[transition-state theory on r²SCAN+rVV10] bare W(110) slab, reaction HfCp(OMe)3 → C8H13HfO3* + H* (by C-H scission; HfCp(OMe)3 = (cyclopentadienyl)trimethoxohafnium) at a full inhibitor layer of butanethiol (bound by BuSH → C4H9* + S* + ½ H2; 2.7 per nm²), less one molecule per cell,, 1.48 nm² supercell, gas pressure 10 Pa (remark: not checked against measurements; with estimated vibrations): lg(A/s⁻¹) for the forward reaction of the adsorbed reactant, T = 250 °C = 7.1, log10 of the rate constant from the adsorbed state in s⁻¹ at 250 °C = 10.5, log10 of the backward rate constant (s⁻¹) at 250 °C = -1.0, log10 of the reaction probability per surface collision at 250 °C = 0.0